First-principles data

diamond cubic Si in Fd-3m, S on Si's site next to Sn on Si's site, charge +1, spin 1/2, about C3v symmetry / PBEsol on HSE06 geometries (remark: probably depends on the cell's size) / summed spin population Σρ(S): 0.05 electrons / summed spin population Σρ(Si): 0.89 electrons / summed spin population Σρ(Sn): 0.06 electrons